First-principles data

| Formula | Symmetry | System | Theory | Specific surface energy [J/m2] |
|---|---|---|---|---|
| NiTiZn2 | F-43m, no. 216 | (210) face, no spin | DFT-r2SCAN | 1.9 |
| AsCdPd | F-43m, no. 216 | (100) face | DFT-r2SCAN | 0.7 |
| B3CDy12Pb4 | Im-3m, no. 229 | (411) face | DFT-r2SCAN | 1.4 |
| AgCd2O12Sr2V3 | I4_1/acd, no. 142 | (100) face | DFT-r2SCAN | 0.9 |
| HfSc3Te4 | P-3m1, no. 164 | (10-10) face | DFT-r2SCAN | 0.6 |
| AgBa4GeHgSb | R3m, no. 160 | (11-20) face | DFT-r2SCAN | 0.5 |
| Cs2HgSnTe6Zn2 | C2/c, no. 15 | (11-2) face | r²SCAN+rVV10 | 0.3 |
| Ba2MoO5 | I4cm, no. 108 | (112) face | DFT-r2SCAN | 0.5 |
| Ge5Li13Mg3Pd5Te3 | R3m, no. 160 | (0001) face | r²SCAN+rVV10 | 0.4 |
| Fe4Mn7V5 | P-43m, no. 215 | (110) face | DFT-r2SCAN | 2.0 |
| stannic fluoride | I4/mmm, no. 139 | (001) face | r²SCAN+rVV10 | 0.3 |
| AsCd2Li3Si | P-4m2, no. 115 | (112) face | DFT-r2SCAN | 0.6 |